| Compound | Space group | Theory | Maximum polar-mode LO frequency ωLO [1/cm] |
|---|---|---|---|
| ZnLaAsO | R-3m, No. 166 | DFT-r2SCAN | 525 |